r2SCAN+rVV10 predicts that the (001) surface plane of C4H12CaO10 (#2) (a half-occupied layer of O termination above 2 H) has a surface energy σ of 0.43 J m⁻².
DD-RSH-CAM predicts that an O monovacancy (VO) in YAP (YAlO3) (direct coordinates 0.48 0.25 0.58, Wyckoff symbol 4c) (remark: further charges may be stable) has a (-/2-) level relative to the valence band maximum of 7.74 eV and a (-/2-) level's depth below the conduction band minimum of 1.20 eV.
HSE predicts that the (010) surface plane of double perovskite Ca2AlTaO6 (a half-occupied layer of O termination above a half-occupied layer of O, Ca, O, AlTa, O, Ca and 2 O, from the bulk band edges) has an ionization potential (IP) of 8.56 eV.
HSE predicts that interstitial P in CuAu-ordered InGaP2 (P-4m2) has a (+/0) level relative to the valence band maximum of 1.01 eV, a (+/0) level's depth below the conduction band minimum of 0.76 eV, a (0/-) level relative to the valence band maximum of 1.20 eV and a (0/-) level's depth below the conduction band minimum of 0.56 eV.